{"compound": "As vacancy near the Al2O3/In-terminated InAs(001) interface", "system": "IF 1, upper cation-terminated (001) InAs face against Al2O3, depth 2.0 Å in InAs, NN: 4 In", "method": "TASK", "remark": "one site in one model; one charge is only metastable; a nearby site is lower; a lower state of another sort isn't counted; includes a wider rearrangement of the stack; the defect moves or rebonds away from this site; not converged with the cell's size; a charge may be bound only by the small cell; the same calculation in HSE06 missed its lab check", "+1/0 trap level above the InAs valence band edge [eV]": 1.06}